{"formula": "C14H12O8S4", "sg": "P-1", "case": "+3.6% uniaxial strain along [100]", "xc": "LDA", "directionally averaged hole effective mass (harmonic mean) [m₀]": 2.325}
{"formula": "C₁₆H₄F₆P₂S₂", "sg": "No. 2", "xc": "r2SCAN+D3(BJ)", "directionally averaged hole effective mass (harmonic mean) [m₀]": 2.483}
{"formula": "ZnInGaSe₂Te₂", "sg": "No. 5", "xc": "r2SCAN", "directionally averaged hole effective mass (harmonic mean) [m₀]": 0.278, "G_VRH [GPa]": 20.42, "E_VRH [GPa]": 51.42, "Poisson's ratio (Hill)": 0.259, "longitudinal sound velocity vl (polycrystalline) [km s⁻¹]": 3.419}
{"formula": "Mg2Zn3SeSTe3", "sg": "C2221", "xc": "PBEsol", "directionally averaged hole effective mass (harmonic mean) [m₀]": 0.312}
{"formula": "Cs2H2Te", "sg": "C2/c", "case": "-1% biaxial strain in the (010) plane", "xc": "MS-PBEl", "remark": "doubtful", "directionally averaged hole effective mass (harmonic mean) [m₀]": 2.559}
{"formula": "SbScO₃", "sg": "No. 160", "xc": "OFR2", "directionally averaged hole effective mass (harmonic mean) [m₀]": 1.712}
{"formula": "GaBN₂", "sg": "No. 115", "case": "uniaxial strain ∥ [110]: -1%", "xc": "vdW-DF2", "remark": "doubtful: the result may have an error that comes from the set-up or the analysis", "directionally averaged hole effective mass (harmonic mean) [m₀]": 0.628}
{"formula": "SrIn₂O₄", "sg": "No. 139", "xc": "r2SCAN+D3(BJ)", "directionally averaged hole effective mass (harmonic mean) [m₀]": 1.649, "G_VRH [GPa]": 56.96, "E_VRH [GPa]": 149.5, "elastic stiffness coefficient c11 [GPa]": 226.4, "elastic stiffness coefficient c12 [GPa]": 46.71}
{"formula": "GeSe₂", "sg": "No. 122", "case": "+2.4% equibiaxial strain in (001), other strain components zero", "xc": "PBEsol", "directionally averaged hole effective mass (harmonic mean) [m₀]": 0.424, "total energy per atom referenced to zero strain [meV atom⁻¹]": 2.109, "average of the two in-plane principal stresses (tension taken as positive) [GPa]": 0.726}
{"formula": "KBaP", "sg": "No. 216", "case": "(110) in-plane biaxial strain of +2.4%", "xc": "PBEsol", "remark": "doubtful", "directionally averaged hole effective mass (harmonic mean) [m₀]": 1.249}
{"formula": "GaBr2", "sg": "C2/m", "xc": "SOGGA11", "directionally averaged hole effective mass (harmonic mean) [m₀]": 1.194, "optical transition energy (median) [eV]": 7.300}
{"formula": "GeH2Br2", "sg": "C2/c", "xc": "r2SCAN+D3(BJ)", "remark": "doubtful", "directionally averaged hole effective mass (harmonic mean) [m₀]": 2.335}
{"formula": "ordered Ba₀.₅Ca₀.₅Al₂Se₂Te₂", "sg": "No. 21", "case": "under uniaxial strain of +1.5% in the [010] direction, other dimensions fixed", "xc": "PBEsol", "directionally averaged hole effective mass (harmonic mean) [m₀]": 0.600, "total energy per atom referenced to zero strain [meV atom⁻¹]": 0.862, "uniaxial tensile stress (negative in compression) [GPa]": 0.629}
{"formula": "C7H10O5", "sg": "P21", "case": "at 6 GPa", "xc": "LDA", "remark": "doubtful", "directionally averaged hole effective mass (harmonic mean) [m₀]": 5.402}
{"formula": "K₂TiBr₆", "sg": "No. 87", "xc": "LAK", "remark": "doubtful", "directionally averaged hole effective mass (harmonic mean) [m₀]": 1.617}
{"formula": "CIN", "sg": "No. 160", "xc": "rVV10", "directionally averaged hole effective mass (harmonic mean) [m₀]": 2.121}
{"formula": "ordered Ba₁.₅Ca₀.₅SnO₄", "sg": "No. 164", "xc": "PBEsol", "remark": "doubtful: two programs disagree under PBEsol", "directionally averaged hole effective mass (harmonic mean) [m₀]": 1.068}
{"formula": "hexagonal GaS", "xc": "r2SCAN+D4", "directionally averaged hole effective mass (harmonic mean) [m₀]": 0.542}
{"formula": "BaCdAsF", "sg": "No. 129", "case": "uniaxial strain ∥ [001]: +0.75%", "xc": "r2SCAN", "directionally averaged hole effective mass (harmonic mean) [m₀]": 0.423}
{"formula": "Al₆BAs₇", "sg": "No. 160", "case": "(0001) in-plane biaxial strain of +2.25%", "xc": "r2SCAN", "directionally averaged hole effective mass (harmonic mean) [m₀]": 0.222, "total energy per atom referenced to zero strain [meV atom⁻¹]": 11.40, "average of the two in-plane principal stresses (tension taken as positive) [GPa]": 3.618}
{"formula": "SrTeO₃", "sg": "No. 14", "xc": "PBEsol", "directionally averaged hole effective mass (harmonic mean) [m₀]": 3.921}
{"formula": "GaSeBr₇", "sg": "No. 7", "xc": "rev-vdW-DF2", "remark": "doubtful", "directionally averaged hole effective mass (harmonic mean) [m₀]": 2.770}
{"formula": "ordered BiSbSe₁.₅Te₁.₅", "sg": "No. 166", "case": "R3̄m atomic arrangement with 20% mixed pairs", "xc": "AK13", "directionally averaged hole effective mass (harmonic mean) [m₀]": 0.302}
{"formula": "Ca3ScNP2", "sg": "Immm", "xc": "r2SCAN", "directionally averaged hole effective mass (harmonic mean) [m₀]": 0.267}